{"compound": "clean 2×1-reconstructed Si(001) surface", "system": "band of the antisymmetric stretch of H bonded to Ge and Si (one mode per cell) at the reacting site after the step Ge2H6(g) → Ge2H5* + H* (at neighbouring atoms of two dimers in one row (bare Si and bare Si)), 2.4 nm² per periodic cell", "method": "rev-vdW-DF2", "remark": "not checked against measurements; the product may have lower forms", "per-cell infrared absorption intensity for light polarized normal to the surface [km/mol]": 180}
{"compound": "amorphous SiO2 with a surface OH density of 4.1 nm⁻²", "system": "band of the bend of OH bonded to Si (one mode per cell) at the reacting site after the step O-H* + SiMe3Cl → O-SiMe2Cl* + CH4, 1.5 nm² per periodic cell", "method": "DFT-PBEsol", "remark": "not checked against measurements; one small patch, and a learned potential made the glass; the product may have lower forms; rough, from few k-points", "absolute IR intensity A per cell (E ∥ surface, both directions summed) [km/mol]": 46}